formula & symmetry & system & method & calculated band-gap energy [eV] \\
\hline
C18H8N4O2 & P21/c & at 2 GPa & DSH & 2.7 \\
monoclinic MgMoSe$_{4}$ & P2/c, no. 13 & - & MN12-SX & 0.0 \\